First-principles data

[r2SCAN] Hf2NiAs2 in P63/mmc: density = 11.05 g/cm³, energy above competing phases = -2 meV/atom, cohesive energy = 5.59 eV/atom, states at Fermi level = 0.13 per eV per atom
[r²SCAN+rVV10] Pb2ReO4F3 in Cc: density = 8.04 g/cm³, energy above competing phases = 29 meV/atom, cohesive energy = 4.93 eV/atom
[r2SCAN] Eu2HF3 in Pn-3m, cubic: density = 6.23 g/cm³, energy above competing phases = 11 meV/atom, cohesive energy = 4.78 eV/atom
[r2SCAN] BaMgPt2Ag2 in Cmmm: density = 9.95 g/cm³, cohesive energy = 3.93 eV/atom, states at Fermi level = 0.302 per eV per atom